Calculated properties

| formula | space group | system | functional | remark | E_f [eV] |
|---|---|---|---|---|---|
| vysotskite (PdS) | P42/m | neutral Pd vacancy (site 1 of 3), 32-atom cell, Pd-rich | DFT-PBE | - | 2.2 |
| Sn2SSeTe2 | P3m1, trigonal | v_Te⁰ center (site 1 of 2), 24-site supercell, all Δμ = 0 relative to the elemental phases | PBE+D3(BJ) | - | 0.6 |
| ZrHf3O8 | Pmmm | neutral O vacancy (site 4 of 4), 24-atom cell, from the pure elements | DFT-PBEsol | doubtful | 7.1 |
| BaSrTa2O6 | P4/mmm, tetragonal | v_O⁰ center (site 3 of 3), 30-site supercell, all Δμ = 0 relative to the elemental phases | DFT-r2SCAN | - | 6.7 |
| MgCd3Zn2O6 | P3m1, trigonal | O_i⁰ center, 36-site supercell, all Δμ = 0 relative to the elemental phases | MACE-MPA-0 (machine-learned potential) | - | 0.9 |
| Li2CdZnP2 | R3m, rhombohedral | v_P⁰ center (next to 1 Cd, 4 Li and 3 Zn), 24-site supercell, all Δμ = 0 relative to the elemental phases | DFT-PBE | doubtful | 2.5 |
| BaSr2Ti3O9 | P-3m1, trigonal | v_O⁰ center (site 1 of 2), 30-site supercell, all Δμ = 0 relative to the elemental phases | DFT-PBE | doubtful: it includes the strain energy of another functional's geometry | 5.2 |
| SnSi4C5 | R3m, rhombohedral | v_C⁰ center (site 2 of 5), 40-site supercell, all Δμ = 0 relative to the elemental phases | PET-OMat-S+D3(BJ) (machine-learned potential) | - | -0.5 |
| Li2GaAlTe4 | I-4 | neutral Li-on-Ga antisite, 32-atom cell, from the pure elements | AM05 | doubtful: it includes the strain energy of another functional's geometry | 1.4 |
| MoW2S6 | - | neutral S-on-Mo antisite in a sheet, 36-atom cell, from the pure elements | rSCAN | doubtful: it includes the strain energy of another functional's geometry | 6.5 |
| ZrTi3Si8 | Amm2 | neutral Si vacancy (next to 2 Si, 4 Ti and 2 Zr), 36-atom cell, from the pure elements | DFT-PBEsol | - | 1.3 |
| In2Al3N5 | R-3m, rhombohedral | v_N⁰ center (site 1 of 3), 40-site supercell, all Δμ = 0 relative to the elemental phases | DFT (LDA) | doubtful: it includes the strain energy of another functional's geometry | 3.6 |